With DFT (r2SCAN), we obtain for Co15Ni2Pd [P-62m] a largest atomic moment of 1.95 μB, a magnetisation of 1.70 T, a size of the spin polarisation at Fermi level of 69 % and a lead of parallel spins over the best other order of 98 meV per magnetic atom.
With r²SCAN+rVV10, we obtain for tetragonal CsVS2 [I4_122, tetragonal] a largest atomic moment of 1.69 μB, a magnetisation of 0.18 T and a lead of parallel spins over the best other order of 5 meV per magnetic atom.
Calculations on trigonal LiCo3Ni4H2 [P-3m1, trigonal] with DFT (r2SCAN) yield a density of 7.79 g/cm³, an energy above competing phases of 108 meV/atom, a cohesive energy of 3.94 eV/atom and a states at Fermi level of 0.80 per eV per atom.
With DFT (r2SCAN), we obtain for MgInZrN3 [Pmma] a density of 6.37 g/cm³, an energy above competing phases of 75 meV/atom and a cohesive energy of 5.06 eV/atom.
With DFT (r2SCAN), we obtain for Ba2SiSb6 [C2/m] a formation energy of -0.58 eV/atom.
Calculations on monoclinic Y2GeTe4 [Cm, monoclinic] with r²SCAN+rVV10 yield a net magnetic moment of 0.00 μB/atom.
With DFT (r2SCAN), we obtain for cubic ZrCoRhIn [F-43m, cubic] a volume of 16.4 Å³/atom.
With r²SCAN+U, we obtain for monoclinic Zn5Mn3O8 [Pm, monoclinic] a volume of 12.4 Å³/atom.
Calculations on tetragonal Be4BP [I4_1/amd, tetragonal] with DFT (r2SCAN) yield a volume of 9.6 Å³/atom.
Calculations on orthorhombic Cr3Pt4Ga [Cmmm, orthorhombic] with DFT (r2SCAN) yield a bulk modulus of 196 GPa.
With r²SCAN+U, we obtain for tetragonal LiCoMnO4 [P4_122, tetragonal] a shear modulus of 84 GPa and a Young's modulus of 214 GPa.
Calculations on Mg2Ge2O4(O2) [C2] with DFT (r2SCAN) yield an electronic permittivity by r2SCAN of 3.37.
With DFT (r2SCAN), we obtain for monoclinic Sr2ZnI6 [Pc, monoclinic] a volume of 44.9 Å³/atom.
With DFT (r2SCAN), we obtain for trigonal Cs3AgI2 [P-3m1, trigonal] a formation energy of -1.12 eV/atom.
With r²SCAN+rVV10, we obtain for triclinic BiPtAlSe4 [P-1, triclinic] a calculated least direct gap of 0.94 eV.
With hybrid DFT (HSE06), we obtain for wurtzite beryllium sulfide a calculated least direct gap of 6.22 eV.